Simulation summary

r2SCAN predicts that V$_{9}$Ti$_{2}$Re (Cmmm, orthorhombic) ((010) plane strained biaxially by +3%, remaining dimensions unchanged) has a computed band gap of 0.0 eV.

r2SCAN predicts that V$_{3}$Mn (P4/mmm, tetragonal) has a computed band gap of 0.0 eV.

Experiment gives unstrained GaN (adamantine) a band gap of 3.4 eV (300 K). PBEsol predicts that GaN (R3m, rhombohedral) ((0001) in-plane biaxial strain of -0.8%) has a computed band gap of 1.8 eV.

r²SCAN+D3(BJ) gives SnGeAs$_{2}$Se$_{2}$ (Pnna, orthorhombic) a computed band gap of 1.7 eV.